When a Hf atom (bonded to 1 H at 1.97 Å, 5 O at 1.98 to 2.36 Å and 1 Si at 2.79 Å; bonded to the added H; 1.3 Å into the amorphous HfO2 from the interface) at an O vacancy with added H (charge -1; 1.6 Å into the amorphous HfO2 from the interface) in a stack of non-crystalline HfO2 layer over a non-crystalline SiO2 underlayer is calculated with r²SCAN ΔSCF on HSE06 geometries (remark: atoms' shifts narrowly missed their lab check; one small model of the interface; includes a wider rearrangement of the stack; atoms move off their sites; the frozen core made Hf's shifts 21% too large in test molecules), the core-level shift (CLS) of Hf 4f from its mean binding energy inside the pristine (defect-free) amorphous HfO2 is -0.91 eV.